Compound, Space group, Method, Remark, Formation energy [eV per atom]
Au2ZnSnSeTe3, "Cm, no. 8", HSE06, -, -0.25
HfZr5Ga3N3, Cm, r2SCAN+rVV10+SOC, -, -1.29
WRuRhPt, Pmmm, r2SCAN-L, -, -0.15
TiCr5Se6, "P-31m, no. 162", PBEsol, doubtful, -0.38
La2Al3Ge, P-6m2, optB86b-vdW, doubtful: it includes the strain energy of another functional's geometry, -0.61
AuNi, "Pm-3m, no. 221", PBEsol, -, 0.10
CsCd2GaSe4, "I-42m, no. 121", r2SCAN+D3(BJ)-ATM, -, -0.83
CsAuAlF6, C2, r2SCAN, -, -2.65
Cd5Se4Te, I4/mmm, r2SCAN+SOC, doubtful: it includes the strain energy of another functional's geometry, -0.59
ordered In0.25Ga0.25Al0.5P, "P3m1, no. 156", r2SCAN, -, -0.57
Cu2HgSnSTe2Se, "Cm, no. 8", PBEsol, -, -0.18
Ba2Au, R-3m, PET-OMAD-S (machine-learned potential), -, -0.42